{"formula": "rocksalt-structured ZnO with substitutional Si (4.17% of cation sites) and charge-compensating cation vacancies (4.17% of cation sites)", "case": "stress-free, one quasi-random Zn44Si2O48 cell", "xc": "r²SCAN", "remark": "the same calculation in r2SCAN+rVV10 missed its lab check", "energy relative to the wurtzite phase [meV per formula unit]": 165.3}
{"formula": "zinc blende Zn0.67Mg0.33O with Ca on 4.17% of the cation sites", "case": "stress-free, one quasi-random Zn30Mg16Ca2O48 cell", "xc": "HSE06 on r²SCAN+rVV10 geometries", "remark": "not checked against measurements", "energy relative to the wurtzite phase [meV per formula unit]": 35.3}
{"formula": "zinc blende AlN co-doped with 12.5% Mg and 12.5% Zr on the cation sites", "case": "stress-free, one quasi-random Al36Mg6Zr6N48 cell", "xc": "r²SCAN", "remark": "not checked against measurements", "energy relative to the wurtzite phase [meV per formula unit]": 116.8}
{"formula": "NaCl-type GaN with 16.7% Be and 16.7% Ti substitution on the cation sublattice", "case": "stress-free, one quasi-random Ga32Be8Ti8N48 cell", "xc": "LDA", "remark": "the same calculation in r2SCAN+rVV10 missed its lab check", "energy relative to the wurtzite phase [meV per formula unit]": 585.8}
{"formula": "planar-constrained hexagonal h-AlN with 4.17% of the cations replaced by Sr and 4.17% by Si", "case": "stress-free, one quasi-random Al44Sr2Si2N48 cell", "xc": "r²SCAN+rVV10", "remark": "not checked against measurements", "energy relative to the wurtzite phase [meV per formula unit]": 285.5}
{"formula": "planar-constrained hexagonal h-GaN with 8.33% of the cations replaced by Be and 8.33% by Hf", "case": "stress-free, one quasi-random Ga40Be4Hf4N48 cell", "xc": "HSE06 on r²SCAN+rVV10 geometries", "remark": "not checked against measurements", "energy relative to the wurtzite phase [meV per formula unit]": 362.8}
{"formula": "nonpolar layered hexagonal AlN with its layers held flat and silicon substituting for 2.08% of the cations and carbon for 2.08% of the anions", "case": "stress-free, one quasi-random Al47SiCN47 cell", "xc": "PBEsol", "remark": "not checked against measurements", "energy relative to the wurtzite phase [meV per formula unit]": 197.2}
{"formula": "hexagonal AlN (layered, sheets fixed flat) with an average Y cation-site occupancy of 16.7% and the dopants limited to every second layer perpendicular to c", "case": "stress-free, Al40Y8N48 cell", "xc": "r²SCAN", "remark": "not checked against measurements", "energy relative to the wurtzite phase [meV per formula unit]": 272.0}